transition-state theory on optB88-vdW//r2SCAN+rVV10 predicts that bis(ethylcyclopentadienyl)ruthenium adsorbed on a full inhibitor layer of (dimethylamino)dimethyl(3,3,3-trifluoropropyl)silane (bound by SiMe2(C2H4CF3)(NMe2) + H* → SiC5H10F3* + C2H7N; 2.1 per nm²), less one molecule per cell, on amorphous SiO2 surface with an OH density of 4.1 nm⁻² (A = 1.45 nm² per cell) (remark: not checked against measurements; one patch of a glass that a learned potential made; the slab has a lower form; with estimated vibrations) has a Arrhenius activation energy of molecular desorption (250 °C) of 1.36 eV, a log10 of the rate constant of molecular desorption in s⁻¹ (150 °C) of 2.0, a log10 of the rate constant of molecular desorption in s⁻¹ (250 °C) of 5.2 and a log10 of the rate constant of molecular desorption in s⁻¹ (350 °C) of 7.2. optB88-vdW//r2SCAN+rVV10 gives dicarbonyl(methylcyclopentadienyl)(nitrosyl)molybdenum adsorbed on a full inhibitor layer of aniline (bound by aniline → C6H6N* + ½ H2; 2.7 per nm²), less one molecule per cell, on clean W(110) surface (A = 1.48 nm² per cell) (remark: not checked against measurements) a molecular adsorption energy (negative if bound) of -1.17 eV. optB88-vdW//r2SCAN+rVV10 gives HfCl4 adsorbed on a full inhibitor layer of (dimethylamino)trimethylsilane (bound by SiMe3(NMe2) → SiC5H14N* + ½ H2; 1.9 per nm²) on distorted bare cubic TaN(100) surface (A = 1.54 nm² per cell) (remark: not checked against measurements; its electronic state is in doubt; the ideal slab's distortion is peculiar to this cell) a molecular adsorption energy (negative if bound) of -2.49 eV. transition-state theory on r2SCAN+rVV10 gives trichloro(cyclopentadienyl)hafnium adsorbed on a full inhibitor layer of acetylacetone (enol) (bound by Hacac + OH* → C5H7O2* + H2O; 3.3 per nm²) on amorphous HfO2 surface with an OH density of 6.7 nm⁻² (in-plane cell area 1.19 nm², pressure of the gas 10 Pa) (remark: not checked against measurements; one patch of a glass that a learned potential made; with estimated vibrations) a log10 of the equilibrium fractional coverage by the intact molecule, ignoring reactions (250 °C) of -9.2. transition-state theory on HSE06-D3(BJ)//r2SCAN+rVV10 predicts that the reaction O-H* + Si3H8 → O-SiH2(SiH3)* + SiH4 on amorphous Al2O3 surface with an OH density of 7.2 nm⁻² (in-plane cell area 1.11 nm², pressure of the gas 10 Pa) (remark: r2SCAN+rVV10 missed its lab check on sticking probabilities; one patch of a glass that a learned potential made; other bonds change too; the slab has a lower form; with estimated vibrations) has a log10 of the reverse rate constant in s⁻¹ (250 °C) of -4.5 and a log10 of the reaction probability per collision (250 °C) of -6.4. rev-vdW-DF2//r2SCAN+rVV10 predicts that the reaction Ru(tmm)(CO)3 → RuC7H6O3* (in which the surface's O-H bond parts; Ru(tmm)(CO)3 = tricarbonyl(trimethylenemethane)ruthenium) at a full inhibitor layer of (dimethylamino)trimethylsilane (bound by SiMe3(NMe2) + H* → SiC3H9* + C2H7N; 2.8 per nm²) on hydroxylated wz-ZnO(0001) slab with a bridging OH surface density of 5.6 nm⁻² (A = 1.44 nm² per cell) (remark: not checked against measurements; the polar slab has an unscreened field) has a transition-state energy (relative to the separated reactants) of 1.61 eV, an activation barrier (from the adsorbed state) of 1.94 eV and a reaction energy (from the separated reactants to the adsorbed products) of 1.28 eV. rev-vdW-DF2//r2SCAN+rVV10 predicts that the reaction MoCl5 → MoCl4* + Cl* at a full inhibitor layer of (dimethylamino)trimethylsilane (bound by SiMe3(NMe2) → SiC3H9* + C2H6N*; 1.1 per nm²), less one molecule per cell, on (2×2) oxygen-covered Ru(0001) surface (¼ ML in threefold hcp sites) (A = 1.76 nm² per cell) (remark: not checked against measurements; other bonds change too) has a reaction energy (from the separated reactants to the adsorbed products) of -4.18 eV. r2SCAN+rVV10 predicts that the reaction MoCl5 → MoCl4* + Cl* at a full inhibitor layer of trimethoxy(propyl)silane (bound by Si(nPr)(OMe)3 → SiC6H15O3* + ½ H2; 1.4 per nm²), less one molecule per cell, on clean Co(0001) surface (A = 1.47 nm² per cell) (remark: an unconfirmed saddle) has a Bader charge of the reacting Co atom at the transition state of -0.01 e, a Bader charge of the reacting Mo atom at the transition state of 1.32 e and a Bader charge of the reacting Cl atom at the transition state of -0.59 e. r2SCAN+rVV10 gives the reaction HfCp(NMe2)3 → Hf(NMe2)3* + C5H5* (HfCp(NMe2)3 = (cyclopentadienyl)tris(dimethylamido)hafnium) on bare WC(0001), ending in W (0.88 nm² cell) (remark: not checked against measurements) a reaction energy (from the separated reactants to the adsorbed products, with the surface annealed) of -3.27 eV. transition-state theory on optB88-vdW//r2SCAN+rVV10 gives the reaction HfCl4 → HfCl3* + Cl* at a full inhibitor layer of FC6H4NH2 (bound by FC6H4NH2 → C6H5NF* + ½ H2; 5.4 per nm²), less one molecule per cell, on clean Cu(111) surface (in-plane cell area 1.48 nm², pressure of the gas 10 Pa) (remark: not checked against measurements; the inhibitors move aside, over an unknown barrier; the top may be a constrained point on the way into the layer; with estimated vibrations) a log10 of the rate constant of the reaction from the adsorbed state in s⁻¹ (250 °C) of 1.9. transition-state theory on r2SCAN+rVV10 gives the reaction RuCp2 → Ru(C5H5)* + C5H5* (opening one of the surface's Si-Si bonds; RuCp2 = bis(cyclopentadienyl)ruthenium) on Si(110), with one H on each top Si atom (1.25 nm² cell, gas at 10 Pa) (remark: this method missed its lab check on sticking probabilities; from a constrained structure, not a true saddle; the product isn't quite the equation's; with estimated vibrations) a log10 of the net rate per site in s⁻¹, ignoring competing reactions (150 °C) of -33.7, a log10 of the net rate per site in s⁻¹, ignoring competing reactions (250 °C) of -27.0, a log10 of the net rate per site in s⁻¹, ignoring competing reactions (350 °C) of -22.5 and a log10 of the net rate per site in s⁻¹, ignoring competing reactions (450 °C) of -19.2. transition-state theory on rev-vdW-DF2//r2SCAN+rVV10 predicts that (1,3-cyclohexadiene)(p-cymene)ruthenium adsorbed on a full inhibitor layer of butanethiol (bound by BuSH → C4H9S* + ½ H2; 5.6 per nm²), less one molecule per cell, on clean TiN (100) facet (in-plane cell area 1.78 nm², pressure of the gas 10 Pa) (remark: not checked against measurements; the reference layer relaxed to a lower form; with estimated vibrations) has a log10 of the equilibrium fractional coverage by the intact molecule, ignoring reactions (250 °C) of -10.0. r2SCAN+rVV10 gives the reaction Hf(NMe2)4 → Hf(NMe2)3* + NMe2* (Hf(NMe2)4 = tetrakis(dimethylamido)hafnium) at a full inhibitor layer of aniline (bound by aniline → C6H6N* + ½ H2; 3.0 per nm²) on clean Rh(111) surface (A = 0.99 nm² per cell) (remark: not checked against measurements; r2SCAN+rVV10's magnetism here may be an artefact; the inhibitors move aside, over an unknown barrier) a reaction energy (from the separated reactants to the adsorbed products) of -0.45 eV. transition-state theory on ωB97M-V//r2SCAN+rVV10 predicts that the reaction N-H* + Ru(EtCp)2 → N-Ru(EtCp)* + EtCpH (Ru(EtCp)2 = bis(ethylcyclopentadienyl)ruthenium) at a full inhibitor layer of octylphosphonic acid (bound by OctPO3H2 + NH2* → PC8H18O3* + NH3; 4.3 per nm²), less one molecule per cell, on NH2/NH-terminated amorphous Si3N4 (4.3 NH2/nm², 4.3 NH/nm²) (in-plane cell area 1.16 nm², pressure of the gas 10 Pa) (remark: not checked against measurements; from a constrained structure, not a true saddle; its edge-sharing tetrahedra may be unusually reactive; one patch of a glass that a learned potential made; the final products' energy is unknown; the reference layer relaxed to a lower form; the slab has a lower form; with estimated vibrations) has a log10 of the net rate per site in s⁻¹, ignoring competing reactions (150 °C) of -75.9, a log10 of the net rate per site in s⁻¹, ignoring competing reactions (250 °C) of -61.7 and a log10 of the net rate per site in s⁻¹, ignoring competing reactions (350 °C) of -52.0. optB88-vdW//r2SCAN+rVV10 predicts that the reaction MoCl5 → MoCl4* + Cl* at a full inhibitor layer of 3-hexyne (bound by hexyne → C6H10*; 0.6 per nm²) on non-crystalline RuO2 skin on Ru(0001) carrying 3.8 OH groups per nm² (native oxide of ruthenium, modelled) (A = 1.57 nm² per cell) (remark: not checked against measurements; its electronic state is in doubt; one patch of a glass that a learned potential made) has a reaction energy (from the separated reactants to the adsorbed products) of -1.93 eV. ωB97M-V//r2SCAN+rVV10 predicts that the reaction aniline → NHPh* + H* (by N-H scission) on Ge(100) (2×1) reconstructed surface with every dimer atom capped by one H (A = 1.28 nm² per cell) (remark: not checked against measurements) has a reaction energy (from the separated reactants to the adsorbed products, with the surface annealed) of -0.11 eV. HSE06-D3(BJ)//r2SCAN+rVV10 gives the reaction [C5H4N]H* + MoO2Cl2 → [C5H4N]MoO2Cl* + HCl at a full inhibitor layer of pyridine (bound by pyridine → C5H4N* + H*; 2.0 per nm²) on Mo native oxide, modeled as a-MoO3 with 4.1 OH/nm² (A = 1.46 nm² per cell) (remark: not checked against measurements; a structure isn't fully relaxed; one patch of a glass that a learned potential made) a reaction energy (from the separated reactants to the separated products) of -0.63 eV. transition-state theory on optB88-vdW//r2SCAN+rVV10 predicts that the reaction [C6H5N]H* + Mo(MeCp)(CO)2(NO) → [C6H5N]Mo(CO)2(NO)* + MeCpH (Mo(MeCp)(CO)2(NO) = dicarbonyl(methylcyclopentadienyl)(nitrosyl)molybdenum) at a full inhibitor layer of aniline (bound by aniline → C6H6N* + ½ H2; 2.6 per nm²) on clean Mo(110) surface (in-plane cell area 1.54 nm², pressure of the gas 10 Pa) (remark: not checked against measurements; an upper limit; from a constrained structure, not a true saddle; the true top may be higher; with estimated vibrations) has a log10 of the rate constant of the reaction from the adsorbed state in s⁻¹ (250 °C) of -14.6. transition-state theory on r2SCAN+rVV10 gives the reaction MoO2Br* + H2 → MoHO2* + HBr on non-crystalline TiO2 with 4.1 OH nm⁻², on which O-H* + MoO2Br2 → O-MoO2Br* + HBr has taken place (in-plane cell area 1.46 nm², pressure of the gas 10 Pa) (remark: not checked against measurements; one patch of a glass that a learned potential made; the precursor's own reaction is doubtful) a log10 of the rate constant of desorption of the gaseous product in s⁻¹ (250 °C) of 11.3 and a log10 of the reaction probability per collision (250 °C) of -13.9. transition-state theory on optB88-vdW//r2SCAN+rVV10 predicts that tricarbonyl(trimethylenemethane)ruthenium adsorbed on a full inhibitor layer of (dimethylamino)trimethylsilane (bound by SiMe3(NMe2) + H* → SiC3H9* + C2H7N; 3.3 per nm²), less one molecule per cell, on Si0.5Ge0.5(100) with OH on the Si end and H on the Ge end of each dimer, placed on alternate sides of the row (A = 1.22 nm² per cell) (remark: not checked against measurements; one random arrangement of the alloy; with estimated vibrations) has a log10 of the rate constant of molecular desorption in s⁻¹ (150 °C) of 10.0, a log10 of the rate constant of molecular desorption in s⁻¹ (250 °C) of 11.5 and a log10 of the rate constant of molecular desorption in s⁻¹ (350 °C) of 12.5. r2SCAN+rVV10 predicts that the reaction HfCp(OMe)3 → Hf(OMe)3* + C5H5* (HfCp(OMe)3 = (cyclopentadienyl)trimethoxohafnium) on pristine C54-TiSi2(001) (A = 1.57 nm² per cell) (remark: the saddle may be that of another motion; the slab has a lower form) has a Bader charge of the reacting Ti atom at the transition state of 1.37 e, a Bader charge of the reacting Si atom at the transition state of -0.86 e and a Bader charge of the reacting Hf atom at the transition state of 2.13 e. optB88-vdW//r2SCAN+rVV10 gives the reaction MoO2Cl2 → MoO2Cl* + Cl* at a full inhibitor layer of 3-hexyne (bound by hexyne + H* → C6H11*; 2.8 per nm²) on wurtzite CoO(0001) with 5.7 bridging OH per nm² (a model of cobalt's native oxide) (1.40 nm² cell) (remark: not checked against measurements; other bonds change too; this method nearly closes the oxide's gap) a reaction energy (from the separated reactants to the adsorbed products) of -1.16 eV. transition-state theory on rev-vdW-DF2//r2SCAN+rVV10 (no better than guessing on published processes) gives the initial uptake of methoxo(methyl)bis(methylcyclopentadienyl)hafnium with no inhibitor on bare copper (Cu(111)) versus amorphous HfO2 with F at 6.7 per nm² (precursor partial pressure 10 Pa) (remark: this method missed its lab check on sticking probabilities; first steps on ideal surfaces, not a film's selectivity; one patch of a glass that a learned potential made; the limits are for a further step that takes 1 s or no time; the slab has a lower form; this approach missed its lab check on selectivity; uptake on Cu(111) may be too high; uptake on fluorinated HfO2 is rough) a lower limit of log10 of the uptake rate on Cu(111) over that on fluorinated HfO2 (150 °C) of -11.7, a lower limit of log10 of the uptake rate on Cu(111) over that on fluorinated HfO2 (250 °C) of -9.3, a lower limit of log10 of the uptake rate on Cu(111) over that on fluorinated HfO2 (350 °C) of -8.0, a upper limit of log10 of the uptake rate on Cu(111) over that on fluorinated HfO2 (150 °C) of 4.6, a upper limit of log10 of the uptake rate on Cu(111) over that on fluorinated HfO2 (250 °C) of 6.2 and a upper limit of log10 of the uptake rate on Cu(111) over that on fluorinated HfO2 (350 °C) of 7.3.